Computed values

CsGaTe$_{2}$ (I4/mcm, #140)
functional: r2SCAN+rVV10
Wulff-shape surface energy Σγ_hkl A$_{hkl}$/ΣA_hkl: 0.28 J m⁻²
Wulff area fraction of the main facet family: 42 %
ECS flatness: 1
degree of elongation of the equilibrium particle shape: 1.23
equilibrium morphology sphericity: 0.96
formation energy ΔE$_{f}$ for a 5 nm crystallite: -0.782 eV atom⁻¹

YAg8Al4 (I4/mmm), (001) surface
functional: r2SCAN meta-GGA
electron work function: 4.2 eV

NaLiPtCuSn2 (P21/c)
functional: r2SCAN meta-GGA
net spin moment: 0.0 μ_B/atom

HgBe$_{4}$Te$_{5}$ (C222, #21)
functional: r2SCAN+rVV10
bulk modulus: 57 GPa

Sc$_{4}$SeS$_{4}$ (I4/m, #87)
functional: r2SCAN meta-GGA
cell volume per atom: 20 A^3/atom

Ra$_{2}$P$_{2}$S$_{6}$ (010) (P-1, #2)
functional: r2SCAN+rVV10
surface energy: 0.3 J m⁻²

TaWTe$_{2}$S$_{2}$ (R-3m, #166)
functional: optB86b-vdW
E$_{f}$: -0.6 eV atom⁻¹

Pt$_{2}$B (Pnnm, #58)
functional: r2SCAN meta-GGA
crystallographic density D$_{x}$: 16.95 g cm⁻³
ΔE vs. competing phases: -42 meV atom⁻¹
E$_{coh}$ per atom: 6.14 eV atom⁻¹
DOS at the Fermi level: 0.20 per eV per atom